| crystal | symmetry | case | method | theoretical energy band gap [eV] | lab value |
|---|---|---|---|---|---|
| SiC | P3m1, no. 156 | uniaxial [1-100] strain of +2% | LDA | 1.55 | unstrained SiC (α, P63mc): band gap 3.02 eV (indirect) |
| WSn2S6 (tungsten tin sulfide) | R-3, no. 148 | - | rVV10 | 0.00 | - |